When CoGeRh (Pnma, No. 62) is calculated with DFT (r2SCAN), the theoretical density is 10.00 g/cm³, the energy relative to the most stable decomposition products is 130 meV per atom, the E<sub>coh</sub> per atom is 4.91 eV/atom and the electronic density of states at the Fermi level N(E<sub>F</sub>) is 0.67 per eV per atom.
When 1T'-WS2 (P21/m) is calculated with r2SCAN+rVV10, the theoretical density is 7.39 g/cm³, the E<sub>coh</sub> per atom is 5.58 eV/atom and the electronic density of states at the Fermi level N(E<sub>F</sub>) is 0.304 per eV per atom. As measured, WS2 (C7, P63/mmc) has a density of 7.5 g/cm³. As measured, WS2 (P63/mmc) has a cohesive energy of 5.78 eV per atom.